Simulation summary

La3Cu2 [I4/mmm]; r2SCAN meta-GGA; compression modulus 41 GPa
Ti$_4$Zn$_3$Ga [Pmmm]; DFT (PBEsol); compression modulus 125 GPa
CoGa$_4$ [Im$\bar{3}$m]; r2SCAN meta-GGA; compression modulus 93 GPa
ZrTiIr [I4mm]; r2SCAN meta-GGA; compression modulus 170 GPa
HgTi$_3$N$_2$ [P6$_3$/mmc]; DFT (PBEsol); compression modulus 188 GPa
Ti$_2$PdCu$_2$ [Immm]; r2SCAN meta-GGA; compression modulus 152 GPa
enargite-type Cu$_3$PSe$_4$; r2SCAN meta-GGA; compression modulus 72 GPa
Y$_4$Sn$_2$C [I4/mmm]; r2SCAN meta-GGA; compression modulus 72 GPa